First-principles data

| Formula | Functional | Energy change from the start [eV] |
|---|---|---|
| Si: the Si(001) surface with 1 B, 1 Cl and 3 H added, and 1 Si removed, structure b30f52 | r²SCAN | -0.47 |